[r2SCAN + SOC] zinc sulphate (F-43m, cubic): valence spin splitting = 0.00 meV, conduction spin splitting = 0.00 meV
[r2SCAN + SOC] MgGa4O7 (C2/c, monoclinic): valence spin splitting = 0.00 meV, valence spin splitting coefficient α = 0.00 eV Å, conduction spin splitting = 0.00 meV, conduction spin splitting coefficient α = 0.00 eV Å
[r2SCAN + SOC] SrVF7 (P21/m): valence spin splitting = 0.00 meV, valence spin splitting coefficient α = 0.00 eV Å, conduction spin splitting = 0.00 meV, conduction spin splitting coefficient α = 0.00 eV Å
[r2SCAN + SOC] Ba3NbAs3O (Pnma, orthorhombic): valence spin splitting = 0.00 meV, valence spin splitting coefficient α = 0.00 eV Å, conduction spin splitting = 0.00 meV, conduction spin splitting coefficient α = 0.00 eV Å